LiScRhSb in F-43m; DFT (PBEsol); E_form: -0.89 eV per atom
monoclinic In4AlGaN6 in No. 6, uniaxially strained by +2% along [100]; GFN1-xTB (tight binding); lowest q = 0 optical phonon frequency ν_opt (minus sign if imaginary): 61.85 cm^-1
monoclinic Zr5Mo in No. 12; DFT (r2SCAN); lowest q = 0 optical phonon frequency ν_opt (minus sign if imaginary): -32.60 cm^-1
rhombohedral AlB4Sb5 in No. 160; DFT (r2SCAN); V/N: 20.1 Å^3/atom